Calculated properties

Q: What does rev-vdW-DF2 give for the reaction Ru(chd)* → Ru(cyclo[CH2CHCHCHCHCH])* + H* on Ru(10-11) (chd: 1,3-cyclohexadiene) (remark: this method missed its lab check; the barrier may be too low, as DFT didn't follow the whole path)?
A: The transition-state energy relative to the adsorbed reactant is 0.57 eV.

Task: estimate the optB88-vdW//rev-vdW-DF2 result for the loss of one O atom from adsorbed MoO2Cl2 to the Mo(110) surface, leaving MoOCl2* and O*, at a boron precoverage of 23.2 atoms per nm² (surface cell area 1.12 nm²) (remark: the same calculation in rev-vdW-DF2 missed its lab check on clean surfaces' barriers).
Answer: transition-state energy relative to the adsorbed reactant 0.45 eV, transition-state energy relative to the gas-phase reactant -1.46 eV and coverage-induced shift of the transition-state energy from its clean-surface value, both relative to the gas phase 3.26 eV

Q: What does RPBE//rev-vdW-DF2 give for the reaction CHCCCH2CHCO* → CHCCCH2CHC* + O* on Rh(211)?
A: The transition-state energy relative to the adsorbed reactant is 1.48 eV.

Task: estimate the optB88-vdW//rev-vdW-DF2 result for the reaction cyclo[CH(SiCl)CHCHCHCH]* → cyclo[CH(Si)CHCHCHCH]* + Cl* on Mo/Si-terminated tetragonal MoSi2(110) (remark: the same calculation in rev-vdW-DF2 missed its lab check; the saddle is mainly another motion than the bond's breaking).
Answer: transition-state energy relative to the adsorbed reactant 0.50 eV

Q: What does r2SCAN+rVV10//rev-vdW-DF2 give for SiClI* dissociation to SiCl* + I* over the Ru/Si-terminated CsCl-type RuSi(110) slab (remark: the same calculation in rev-vdW-DF2 missed its lab check)?
A: The transition-state energy relative to the adsorbed reactant is 0.03 eV.